Simulation summary

Task: estimate the RPBE//rev-vdW-DF2 result for Al(N(CH3)2)2* + Ti(CH3)Cl3* → Al(N(CH3)2)2Cl* + Ti(CH3)Cl2* on the Al-terminated Al3Ti(110) surface (remark: this method puts whole depositions too far uphill).
Answer: reaction energy (each species adsorbed separately) 0.08 eV

Q: What does HSE06 ΔSCF on r²SCAN+rVV10 geometries give for a C atom (in a molecule with no bond to the surface; bonded to N and 2 C; C-N 1.37 Å, C-C 1.40 to 1.41 Å) of intact adsorbed benzotriazole on α-cristobalite SiO2(101) slab terminated by 2.4 Me3SiO and 2.4 OH groups per nm² of surface (coverage = 0.61/nm2) (remark: its lab check passed, but had no case like this; one of several forms of this termination)?
A: The core-level C 1s binding energy (from the vacuum level of the adsorbate-free surface, calibrated to one measured line) is 290.58 eV.

Q: What does HSE06 give for interstitial Te in zinc-blende CdTe in F-43m (net spin 1 μB at charge +1 and 0 μB at charge 0) (remark: such barriers missed their lab check, and real ones can be far lower)?
A: The Marcus capture barrier (hole capture at charge 0) is 0.00 eV.

Task: estimate the LAK with a full core hole on r²SCAN geometries result for an O atom (of a hydroxyl; neighbours In at 2.26 Å (which has 6 O), In at 2.32 Å (5 O), In at 2.41 Å (6 O); H at 0.990 Å; 0.99 Å from the defect) at interstitial H (charge +1; as a hydroxyl; nearest metals In at 2.6 Å, In at 2.7 Å, In at 2.9 Å, In at 3.0 Å and In at 3.2 Å) in amorphous In-Zn oxide (In:Zn = 5:1) (remark: such values missed their lab check; a learned potential made the glass).
Answer: shift of the onset of the O K-edge absorption (relative to the same atom without the defect) 2.17 eV and shift of the centroid of the O K-edge absorption (relative to the same atom without the defect) 1.00 eV

Task: estimate the r2SCAN result for an O atom (bonded to 3 In; 3.60 Å from the defect) at an O vacancy holding two H (charge 0; as two H on metals; the missing O was bonded to 3 In; nearest metals In at 1.9 Å, In at 2.1 Å, In at 2.3 Å, In at 3.1 Å and Ga at 3.4 Å) in non-crystalline In–Ga–Zn oxide with [In]:[Ga]:[Zn] = 2:1:1 (remark: such values missed their lab check; a learned potential made the glass).
Answer: quadrupole coupling C_Q of ¹⁷O 4.14 MHz and field-gradient asymmetry η 0.31

Task: estimate the HSE06 result for the Ta-Al pair (Ta_Hf–Al_Hf) in HfZrO4 in Pc, no. 7 (polar orthorhombic phase, Hf and Zr in alternate (001) planes, charge -1, spin 1/2, about C1 symmetry, nucleus: Zr with 7 O at 2.08 to 2.29 Å, 3.39 Å from the atom with the most spin) (remark: hardly checked against measurements for such a metal; the isotropic part is numerically unsure by about 3 MHz; the isotropic part lacks core polarization).
Answer: isotropic ⁹¹Zr hyperfine coupling a -6.57 MHz

Q: What does HSE06 give for Mg on C's site next to a vacancy of C in C in Fd-3m (net spin 0 μB at charge 0 and 1 μB at charge -1, in a metastable form at charge -1) (remark: may be a broken-symmetry spin state; such energies were too low in their lab check)?
A: The vertical emission energy if radiative (electron capture at charge 0) is 2.78 eV, the vertical photoionization energy (electron release from charge -1) is 3.06 eV, the vertical emission energy if radiative (hole capture at charge -1) is 2.23 eV and the vertical photoionization energy (hole release from charge 0) is 2.51 eV.

Task: estimate the PBEsol on r²SCAN geometries result for Pt_i diffusion in HfB2 in P6/mmm, no. 191 (remark: not checked against measurements).
Answer: migration barrier (within the (001) plane) 4.46 eV, upper bound on the migration barrier (in all three dimensions) 4.73 eV, energy of the true interstitial above the lowest form, where it takes a host atom's site 4.10 eV and migration barrier as a true interstitial, never resting on a host atom's site 0.36 eV

Q: What does PBEsol ΔSCF on r²SCAN+rVV10 geometries give for an In atom (in CH3In; bonded to C, and to Si and Ge of the surface) of reacted InMe3 (split into CH3In (on Ge and Si), CH3 (on Ge) and CH3 (on Si)) on clean, dimerized Si0.5Ge0.5(100) with p(2x2) dimer buckling (coverage = 0.82/nm2) (remark: its lab check passed, but had no case like this; one random arrangement of the alloy; its calibration, in a metal, may not carry over; other products may be lower)?
A: The core-level In 3d5/2 binding energy (from the vacuum level of the adsorbate-free surface, calibrated to one measured line) is 449.21 eV.

Q: What does PBEsol give for the band of the antisymmetric C-H stretch of CH3 bonded to Al (4 modes per cell) at the reacting site after the step O-SiMe3* + AlMe3 → O-AlMe2* + SiMe4 (earlier: SiMe3(NMe2) binds at O-H and loses NMe2 as HNMe2) on hydroxylated α-Al2O3(0001) (15.3 bridging OH/nm²) (cell area 1.4 nm²) (remark: the product may have lower forms)?
A: The mean length of the stretching bonds is 1.107 Å.

Task: estimate the r²SCAN on HSE06 geometries result for Ti on Mg's site next to a vacancy of Mg in MgO in Fm-3m (charge -1, spin 1/2, about Cs symmetry, nucleus: O with 1 Ti at 1.95 Å and 4 Mg at 2.01 to 2.15 Å, 1.95 Å from the atom with the most spin).
Answer: quadrupole coupling eQVzz/h of ¹⁷O 1.34 MHz and net spin on the atom (in its Voronoi cell) -0.004 electrons

Task: estimate the HSE06-D3(BJ)//r²SCAN+rVV10 result for the reaction O-H* + SnMe(NMe2)3 → O-SnMe(NMe2)2* + HNMe2 (first ligand exchange) on amorphous InGaZnO4 with 6.9 OH per nm² (1.16 nm² cell) (remark: one patch of a glass that a learned potential made).
Answer: calculated gap of the thin slab with its surface states (before the step) 3.00 eV, highest occupied level of the slab (before the step, relative to vacuum) -6.69 eV, lowest unoccupied level of the slab (before the step, relative to vacuum) -3.68 eV, calculated gap of the thin slab with its surface states (after the step, with any gaseous product gone) 1.89 eV, highest occupied level of the slab (after the step, with any gaseous product gone, relative to vacuum) -5.22 eV and lowest unoccupied level of the slab (after the step, with any gaseous product gone, relative to vacuum) -3.33 eV

Q: What does r²SCAN on r²SCAN+rVV10 geometries give for the reaction As-As + HCl → As-Cl + H-As of one molecule with one As-As bond in amorphous-phase As2Se3 (at one typical 2.52 Å bond, attacked As bonded to 2 Se and 1 As, leaving As bonded to 2 Se and 1 As at 93° and 106° to the bond) (remark: the same calculation in r2SCAN+rVV10 missed its lab check on reaction energies; a learned potential made the glass)?
A: The reaction energy (from the free gas and the empty glass, negative if favourable) is 0.38 eV.

Q: What does rev-vdW-DF2 give for MoO2F2* + Zn* → MoO2F* + ZnF* on Mo(110) predosed to 14.3 Zn per nm² (surface cell area 1.12 nm²) (remark: this method missed its lab check on clean surfaces' barriers; the barrier may be too low, as DFT didn't follow the whole path; only an estimate, as no saddle converged)?
A: The activation barrier from the separately adsorbed reactants is 0.33 eV.

Q: What does RPBE//rev-vdW-DF2 give for the dissociation of adsorbed CH3OH into adsorbed CH3 and adsorbed OH on Ru(10-15) bearing 0.6 p-cymene molecules per nm² (1.69 nm² cell, cymene: p-cymene) (remark: the search may have missed a lower arrangement of the layer; the clean surface was searched harder than the layer; the clean surface's cell may differ in width)?
A: The energy of the transition state less that on the clean surface, both relative to the gas is 0.34 eV.

Task: estimate the RPBE result for a single Ag atom adsorbed on the Cu(111) surface at a biaxial tensile strain of 3% (remark: not checked against measurements).
Answer: hopping diffusion barrier in the easiest direction 0.044 eV

Task: estimate the RPBE result for diffusion of the pair of substitutional S and a vacancy on Si sites along the coincidence interface of tetragonal MoSi2(110) with Ti(0001) (4:9 coincidence cell, rotation angle 0.1°, Ti strained by 2.8% and 2.5%) (remark: the same calculation in r2SCAN missed its lab check; an idealized interface).
Answer: segregation energy from the same defect in bulk MoSi2 (negative if bound) -2.16 eV

Task: estimate the ωB97M-V/SMD//B3LYP-D4 result for the aqueous cleavage of the Sn-O bond of Sn(CH3)(OH)2-OSn(OH)2CH3 (a cluster model of a tin-oxo resist) by two HF (3 further explicit waters, etchant at 1 mol/L, its parts already together, a path on which the metal first binds the new group) (remark: this method missed its lab check; includes the metal's uptake of water; the metal may hold too few waters; forms with a further bridge, which can be much lower, were left out).
Answer: electronic energy of the first transition state relative to the separated reactants (Sn-F forms and H transfer) -92.6 kJ/mol, electronic energy of the first intermediate relative to the separated reactants (with the bond whole and a new group other than water on the metal) -133.7 kJ/mol, electronic energy of the second transition state relative to the separated reactants (Sn-F forms and H transfer) -122.5 kJ/mol, electronic energy of the second intermediate relative to the separated reactants (with the bond whole and a new group other than water on the metal) -164.1 kJ/mol and electronic energy of the third transition state relative to the separated reactants (Sn-O breaks) -134.0 kJ/mol

Task: estimate the r²SCAN+rVV10 result for the etch step (*Si)SiBr3 + Br(g) → *Si• + SiBr4(g) (Br• breaking the last Si-Si back bond; once the site has reacted with 2 HBr) on dimer-reconstructed Si(100)-(2×1) surface with each dimer atom capped by one H (1.18 nm² surface cell) (remark: not checked against measurements; the path was followed in a higher electronic state; without the halogen atom's spin-orbit coupling).
Answer: reaction energy (from the separated reactants to the adsorbed products, before desorption) -2.05 eV

Q: What does HSE06 give for C_Si near the SiO2/4H-SiC polar-face interfaces (model 3) (within the 4H-SiC layer, 3.8 Å from its C-polar (000-1) face adjoining SiO2 at interface 2, site bonded to 4 C) (remark: one site in one model)?
A: The net spin moment (charge state 0) is 0.00 μB, the length of the C atom's shortest bond, to C (charge state 0) is 1.653 Å and the intrinsic atomic orbital (IAO) charge of the C atom (charge state 0) is 0.09 e.

Q: What does r²SCAN + defect scattering theory give for interstitial N next to a vacancy of Ti in TiSi2 in Cmcm (remark: not checked against measurements)?
A: The residual resistivity in the dilute limit (averaged over directions) is 83.6 μΩ cm per at.%, the residual resistivity in the dilute limit (along a) is 67.5 μΩ cm per at.%, the residual resistivity in the dilute limit (along b) is 140 μΩ cm per at.% and the residual resistivity in the dilute limit (along c) is 43.2 μΩ cm per at.%.

Q: What does DD-r²SCAN give for a Ge vacancy in hexagonal GeO2 (overall spin moment 0 μB when the defect charge is -2, 1 μB when it is -3, metastable arrangement when it is -2) (remark: a lower electronic state was found; one charge is never the lowest (negative U); an unsure charge correction; the carrier changes its orbital on the way; one vibration describes it poorly; such barriers missed their lab check, and real ones can be far lower)?
A: The classical capture barrier from the configuration-coordinate curves (hole capture at charge -3) is 0.07 eV.

Q: What does r²SCAN+rVV10 give for polar Pca2₁ ZrO2 containing Eu on 6.25% of cation sites together with compensating O-site vacancies on 1.56% of O sites (zero stress, single Zr30Eu2O63 SQS cell, homogeneous polarization switching with polar and spacer layers interchanged) (remark: this method missed its lab check; real films switch at far lower fields)?
A: The intrinsic coercive field from the path's steepest slope (forward) is 4.8 MV/cm and the intrinsic coercive field from the path's steepest slope (backward) is 4.9 MV/cm.

Q: What does r2SCAN give for amorphous MgSiO3 with one added Zn atom (in the +1 charge state, mean over the most stable site of each cell) (remark: this method missed its lab check; a learned potential made the glass)?
A: The distance from Zn to its nearest atom is 2.05 Å.